DFT results

MACE-MPA-0 (machine-learned potential) run on CaScCuSe3 in P21/m (remark: without LO-TO splitting) finished: highest optical phonon frequency at Γ = 240 1/cm
DFT (PBEsol) run on SrPdNiAl5 in Imm2 (remark: without LO-TO splitting) finished: highest optical phonon frequency at Γ = 431 1/cm
EAM (force field) run on tetragonal ZrTiFe2 in P4/mmm, No. 123 (remark: without LO-TO splitting) finished: highest optical phonon frequency at Γ = 261 1/cm
DFT (PBEsol) run on tetragonal Ta3Ru2Al in P4/mmm, No. 123 (remark: without LO-TO splitting) finished: highest optical phonon frequency at Γ = 290 1/cm
Stillinger-Weber (force field) run on monoclinic Zn3SeTe2 in Cc, No. 9 (remark: without LO-TO splitting) finished: highest optical phonon frequency at Γ = 312 1/cm
DFT (PBEsol) run on rhombohedral Hf2WTiC4 in R3m, No. 160 (remark: without LO-TO splitting) finished: highest optical phonon frequency at Γ = 712 1/cm
SevenNet-0 (machine-learned potential) run on orthorhombic Ti3C2N in Immm, No. 71 (remark: without LO-TO splitting) finished: highest optical phonon frequency at Γ = 607 1/cm
PET-OMat-S (machine-learned potential) run on CoAg2Al2 in I4mm (remark: without LO-TO splitting) finished: highest optical phonon frequency at Γ = 305 1/cm
PET-OMAD-S (machine-learned potential) run on monoclinic TaW2Mo4 in Cm, No. 8 (remark: without LO-TO splitting) finished: highest optical phonon frequency at Γ = 260 1/cm
MACE-MPA-0 (machine-learned potential) run on orthorhombic Fe3RhPd2 in Cmmm, No. 65 (remark: without LO-TO splitting) finished: highest optical phonon frequency at Γ = 198 1/cm
Stillinger-Weber (force field) run on orthorhombic CdHg2S3 in Cmc21, No. 36 (remark: without LO-TO splitting) finished: highest optical phonon frequency at Γ = 362 1/cm
EAM (force field) run on monoclinic Ti4Mo3 in Cm, No. 8 (remark: without LO-TO splitting) finished: highest optical phonon frequency at Γ = 310 1/cm
PET-MAD-S 1.6+D3(BJ) (machine-learned potential) run on monoclinic ZrTeS4 in C2/m, No. 12 (remark: without LO-TO splitting) finished: highest optical phonon frequency at Γ = 314 1/cm
DFT (PBEsol) run on SrCo2GeN in Cmcm (remark: without LO-TO splitting) finished: highest optical phonon frequency at Γ = 876 1/cm
DFT (PBEsol) run on tetragonal NbPt2 in I4/mmm, No. 139 (remark: without LO-TO splitting) finished: highest optical phonon frequency at Γ = 177 1/cm
DFT (PBEsol) run on trigonal BaVRuO6 in P312, No. 149 (remark: not the ground state; without LO-TO splitting) finished: highest optical phonon frequency at Γ = 670 1/cm
SevenNet-0 (machine-learned potential) run on Cu2SiO3 in Cmc21 (remark: without LO-TO splitting) finished: highest optical phonon frequency at Γ = 1042 1/cm
DFT (PBEsol) run on tetragonal Hf2TiO6 in P42/mnm, No. 136 (remark: without LO-TO splitting) finished: highest optical phonon frequency at Γ = 791 1/cm
DFT (PBEsol) run on monoclinic PbCd2SeTe2 in Cm, No. 8 (remark: without LO-TO splitting) finished: highest optical phonon frequency at Γ = 180 1/cm
PET-OMat-S (machine-learned potential) run on monoclinic Zr6MoAg in C2/m, No. 12 (remark: without LO-TO splitting) finished: highest optical phonon frequency at Γ = 180 1/cm
DFT (PBEsol) run on monoclinic Na2Li2HfO4 in C2/m, No. 12 (remark: without LO-TO splitting) finished: highest optical phonon frequency at Γ = 632 1/cm
DFT (PBEsol) run on tetragonal IrNi4Zn5 in P4/mmm, No. 123 (remark: without LO-TO splitting) finished: highest optical phonon frequency at Γ = 250 1/cm
DFT (PBEsol) run on orthorhombic Zr2ZnN in Cmcm, No. 63 (remark: without LO-TO splitting) finished: highest optical phonon frequency at Γ = 549 1/cm
DFT (PBEsol) run on trigonal InAlBP3 in P3m1, No. 156 (remark: without LO-TO splitting) finished: highest optical phonon frequency at Γ = 705 1/cm
PET-OMat-S (machine-learned potential) run on hexagonal HfZrSn in P-62m, No. 189 (remark: without LO-TO splitting) finished: highest optical phonon frequency at Γ = 218 1/cm
Stillinger-Weber (force field) run on orthorhombic Cd5S3SeTe in Imm2, No. 44 (remark: without LO-TO splitting) finished: highest optical phonon frequency at Γ = 374 1/cm
PET-MAD-S 1.6 (machine-learned potential) run on MgRh4Se8 in F-43m (remark: without LO-TO splitting) finished: highest optical phonon frequency at Γ = 298 1/cm
PET-MAD-S 1.6 (machine-learned potential) run on Zr2Pt2Ga in C2/c (remark: without LO-TO splitting) finished: highest optical phonon frequency at Γ = 244 1/cm
rVV10 run on monoclinic W3MoS4Te4 in Cm, No. 8 (remark: without LO-TO splitting) finished: highest optical phonon frequency at Γ = 384 1/cm
DFT (PBEsol) run on monoclinic Pd2TeSe2S in P21, No. 4 (remark: without LO-TO splitting) finished: highest optical phonon frequency at Γ = 341 1/cm
MACE-MPA-0 (machine-learned potential) run on monoclinic LiVTiSe4 in Cm, No. 8 (remark: without LO-TO splitting) finished: highest optical phonon frequency at Γ = 295 1/cm
DFT (PBEsol) run on CdSnBi2 in I-42d (remark: without LO-TO splitting) finished: highest optical phonon frequency at Γ = 148 1/cm